Simulation summary

We ran PBEsol ΔSCF on r2SCAN+rVV10 geometries on an N atom (in C2H6HfN; bonded to 2 C and Hf) of the adsorbed product of the step O-H* + (O)2Hf(NMe2)2* → (O)3Hf(NMe2)* + HNMe2 (earlier: Hf(NMe2)4 binds at O-H and loses NMe2 as HNMe2, then the grafted group loses NMe2 as HNMe2 to another O-H) on HfO2(-111) (monoclinic, hydroxylated, 2.3 terminal OH nm⁻² + 2.3 bridging OH nm⁻²) (coverage 0.76 × 10¹⁴ cm⁻²) (remark: its lab check passed, but had no case like this; the product may have lower forms) and found that its binding energy Eb of the nitrogen 1s level with respect to the vacuum level of the surface without adsorbates (calibrated to one measured line) is 402.62 eV.
When β-Ga2O3 (space group C2/m) doped with 3.2×10²¹ cm⁻³ Mo (8.33% substitution on the Ga sublattice) (periodic neutral impurity centers, 6 O in the first coordination shell, pristine r2SCAN lattice vectors, non-SOC calculation) is calculated with HSE06 on r2SCAN geometries (remark: not checked against measurements), the CBM weight on Mo is 1.9 % and the spin splitting at the bottom of the conduction band (E_minority − E_majority) is 0.035 eV.
When MoI4* on Si-terminated t-MoSi2(112) is calculated with optB88-vdW//rev-vdW-DF2 (remark: the same calculation in rev-vdW-DF2 missed its lab check; some starts fell apart, so it may be short-lived), the adsorbate binding energy (negative = attractive) is -3.39 eV and the formation energy (reference species: Mo(s), HI(g), H2(g)) is -4.66 eV.
When the reaction SiH4(g) + H* → SiH3* + H2(g) (exchange with a surface group; the molecule's Si atom gives one of its own H atoms to the leaving group, and takes the surface's) at a surface Si atom on Si(111) surface covered with adsorbed hydrogen (slab model with a 1.15 nm² lateral cell) is calculated with ωB97M-V//r2SCAN+rVV10 with a CCSD(T) cluster correction (remark: not checked against measurements), the Ea (relative to the adsorbed state) is 2.57 eV, the saddle-point energy relative to the separated reactants is 2.40 eV, the backward barrier from the adsorbed products is 2.61 eV and the energetic span δE, max(Ej − Ei) with state j after state i, desorption included is 2.57 eV.
When a 5-atom Co cluster on bare TiC(100) (lowest form found, unreacted with the surface) is calculated with RPBE (remark: the same calculation in r2SCAN+rVV10 missed its lab check; rests on an intact structure that is metastable against reacting with the surface), the binding energy per atom relative to isolated adatoms (positive = bound) is 0.88 eV, the energy required to detach a single atom from the cluster onto the bare surface as an isolated adatom is 1.03 eV, the E_form per atom (vs. bulk metal) is 0.90 eV, the per-atom atomisation energy of the adsorbed cluster into gas-phase atoms, leaving the clean slab is 3.45 eV and the ΔE of fission into supported clusters of size 3 and 2 is 1.89 eV.
We ran HISS on an O vacancy near the interface of HfSiO4 on Si(001) (0.4 Å into the amorphous HfSiO4 from interface 1, the upper (001) face of Si against HfSiO4, at a site bonded to 1 Hf + 1 Si) (remark: one site in one model; shallow levels aren't counted; a lower structure may be missing) and found that its stable charge state at the Si VBM is 2 e and its thermodynamically stable charge state for EF at the Si CBM is 0.00 e.
We ran r²SCAN on an In atom (bonded to 6 O; to 5 O without the defect; 3.70 Å from the defect) at an O vacancy holding one H (charge +1; as H on metal; the missing O was bonded to 3 In and 1 Ga; nearest metals In at 2.1 Å, In at 2.4 Å, In at 2.5 Å, Ga at 3.2 Å and Ga at 3.4 Å) in a-InGaO (In:Ga = 3:1) (remark: not checked against measurements; a learned potential made the glass; includes a lasting rearrangement of the glass; without the cell's charged background, about 0.2 eV higher per unit of positive charge; with the core hole its sign may differ) and found that its initial-state indium 1s core-electron binding energy minus its mean value in the film without defects is -0.14 eV and its In 1s binding energy shift without final-state effects, relative to the same atom in the absence of the defect is -0.04 eV.
When the reaction CH2CC* → CH2C* + C* on Mo/N-terminated β-Mo2N(001) is calculated with harmonic transition-state theory on RPBE//rev-vdW-DF2 (remark: the program warned about an electronic state), the decadic logarithm of the forward rate coefficient in s⁻¹ at 200 °C is -2.1, the decadic logarithm of the forward rate coefficient in s⁻¹ at 300 °C is 0.8 and the decadic logarithm of the forward rate coefficient in s⁻¹ at 400 °C is 2.8.
We ran PBE0-D3(BJ) on r2SCAN+rVV10 geometries on the reaction Zn-O + H2O → Zn-OH + H-O of one molecule with one Zn-O bond in amorphous phase of Zn2SiO4 (one representative bond of length 1.9 Å between the attacked Zn (bound to 4 O) and the departing O (bound to 1 Si and 2 Zn, at 113° and 119° to the bond)) (remark: the same calculation in r2SCAN+rVV10 missed its lab check on reaction energies; a learned potential made the glass; other bonds change too; the search is unsure in glasses with a metal; the attacked bond doesn't fully break; includes a lasting rearrangement of the glass) and found that its reaction energy relative to the gas-phase molecule and the pristine glass (negative = exothermic) is 0.80 eV.
When a freestanding 0.43-nm-thick (110)-oriented thin film of scandium trialuminide (Pm-3m, No. 221) (3 atomic layers, Al-terminated on both sides, T = 300 K, transport along [001]) is calculated with RPBE on rescaled r2SCAN geometries (remark: not checked against measurements; functionals differ widely on its moments), the ballistic conductance normalised to width is 4.54 G₀/nm, the specific ballistic conductance Gb/A is 0.803 ×10¹⁵ S/m², the ballistic conductance per area normalized to the bulk value is 1.40, the (σ/τ)/(σ/τ)_bulk at equal constant τ is 1.09 and the percentage of ballistic conductance from the spin channel that dominates transport is 51 %.
When rock salt Al0.67Sc0.33N with Zn on 4.17% of the cation sites and Ti on 4.17% of the cation sites (stress-free, one quasi-random Al28Sc16Ti2Zn2N48 cell) is calculated with r²SCAN (remark: the same calculation in r2SCAN+rVV10 missed its lab check), the relative energy (wurtzite phase = 0) is 134.6 meV per formula unit.
When a shorted capacitor of polar (Pca21) Hf0.5Zr0.5O2 (001) between Ti-ended TiN(111) electrodes (8 cation planes thick, ordered alloy, rock-salt TiN strained to fit the film, abrupt single-domain model, polarization counted from cubic fluorite, with 1 O removed for each outermost cation at its top interface, polarized away from the top interface, planes counted from the interface that the polarization points away from) is calculated with r2SCAN+rVV10 (remark: not checked against measurements; the film became distorted at an interface), the N(EF) in cation plane 7 is 0.057 per eV per cation and the N(EF) in cation plane 8 is 0.33 per eV per cation.
We ran optB88-vdW//rev-vdW-DF2 on the reaction Ni(dmap)* + O* → Ni(CH3N(CH3)CH2C(CH3)O)* + OH* on Ni(111) (dmap: 1-dimethylamino-2-propoxide) (remark: the same calculation in rev-vdW-DF2 missed its lab check) and found that its Ea relative to separately adsorbed reactants is 1.20 eV.
We ran ωB97M-V//ωB97X-D3(BJ) on the gas-phase dissociative ionization e⁻ + Si(OMe)2(OtBu) → Si(OMe)(OtBu) + OCH3⁺ (rearranged) + 2 e⁻ (remark: not checked against measurements) and found that its thermodynamic threshold energy at 0 K is 9.82 eV.
When O-vacancy defect in a-In-Ga-Zn-O of metal composition In:Ga:Zn = 4:2:3 (atomic) (sample average, EF set to the CBM, μ = ½E(O2)) is calculated with HISS (remark: a learned potential made the glass; not checked against measurements), the E_form,min + E_mig (long-range), charge +2 is 4.40 eV.
When a Ga atom (bonded to 4 O at 1.84 to 1.86 Å) in InGaZnO4 quenched into the amorphous state at 3 K ps⁻¹ (undefected host, quenched structure no. 1) is calculated with r²SCAN (remark: such values missed their lab check; a learned potential made the glass), the gallium-71 quadrupolar coupling C_Q is 18.3 MHz and the ηQ is 0.58.
When gaseous B(CH2SiMe3)Cl2 (name: dichloro(trimethylsilylmethyl)borane) is calculated with ωB97M-V//ωB97X-D3(BJ), the positive-ion energy change on relaxing from the neutral's geometry is -0.83 eV.
We ran LDA on wz-GaN with a cation-site Sc concentration of 50% ((0001)-oriented film at -2% epitaxial strain, biaxial, one Ga24Sc24N48 special quasirandom structure, uniform switching through the hexagonal layered (h-BN-type) phase) (remark: the same calculation in r2SCAN+rVV10 missed its lab check; real films switch at far lower fields) and found that its intrinsic coercive field from max. dE/dP along the path, forward switching is 20.8 MV/cm and its intrinsic coercive field from the maximum slope of the switching path, backward is 20.6 MV/cm.
We ran r2SCAN+rVV10 on the reaction O-H* + acetone → O-(acetone·H)* on a-SiO2 with a surface OH coverage of 4.1 per nm² (1.45 nm² of surface per supercell) (remark: this method missed its lab check on barriers; one patch of a glass that a learned potential made; the slab has a lower form) and found that its activation energy Ea referenced to the adsorbed state is 1.37 eV and its ETS − E(separated reactants) is 0.20 eV.
When a regular Si-N bond near the interface of nitrided SiO2 on 4H-SiC(11-20) (0.8 Å into the 4H-SiC from interface 1, total charge 0, reaction: among the atoms of Si-N + H2O, a step that breaks Si-O and O-H and forms Si-O, Si-O and N-H) is calculated with r²SCAN (remark: one path at one site in one model; not checked against measurements), the reaction energy is 0.59 eV.
When P21/c monoclinic Hf0.5Zr0.5O2 with 3.12% La and 3.12% Ga cation-site substitution and 1.56% compensating O-site vacancies (0 GPa, Hf15Zr15LaGaO63 quasirandom supercell, single configuration) is calculated with r²SCAN, the εr^S (static, mean) is 19.6, the smallest principal component of the clamped static dielectric tensor is 16.6, the middle principal static relative permittivity at fixed strain is 20.5 and the highest principal component of the static clamped-strain permittivity is 21.6.
We ran rev-vdW-DF2 on the surface reaction SiH3Cl_ads → SiH3_ads + Cl_ads on single-crystal Mo(110) (remark: this method missed its lab check; it probably has a faster way to split; the saddle is mainly another motion than the bond's breaking) and found that its activation energy from the adsorbed reactant is 0.38 eV and its energy of the activated complex relative to the reactant in the gas phase is -2.14 eV.
When a free-standing (100) film of 6 cation layers cut from polar orthorhombic (Pca21) ZrO2 (polar axis c, with 1 × (O replaced by NH) on each face per 26 Å² cell) is calculated with r2SCAN+rVV10 (remark: not checked against measurements), the surface stress f along the 5.06 Å cell axis (f > 0 for tension) is -0.23 N/m, the transverse surface stress (90° to the 5.06 Å cell axis, tensile > 0) is 0.08 N/m and the absolute shear surface stress along the 5.06 Å lattice vector is 5.25 N/m.
We ran ωB97M-V//ωB97X-D3(BJ) on gaseous BCl2(NHtBu) (name: (tert-butylamino)dichloroborane) (remark: the ion is at best metastable) and found that its RMS orbital radius of the additional electron in the relaxed negative ion is 2.0 Å.